First-principles data

Compound; Symmetry; Method; Result
Sr2Zn; Pnma; r²SCAN; "mean Bader basin volume (Sr) 27.1 Å³; mean Bader basin volume (Zn) 58.0 Å³"
TaPt9Zn2; P4/mmm; r²SCAN; "mean Bader basin volume (Ta) 11.4 Å³; mean Bader basin volume (Pt) 16.6 Å³; mean Bader basin volume (Zn) 10.0 Å³"
NdNiC2; Amm2; r²SCAN; "mean Bader basin volume (Nd) 17.9 Å³; mean Bader basin volume (Ni) 13.0 Å³; mean Bader basin volume (C) 11.0 Å³"
elpasolite-type K2NaGaF6; Fm-3m; r²SCAN; "mean Bader basin volume (K) 18.6 Å³; mean Bader basin volume (Na) 7.3 Å³; mean Bader basin volume (Ga) 6.3 Å³; mean Bader basin volume (F) 14.6 Å³"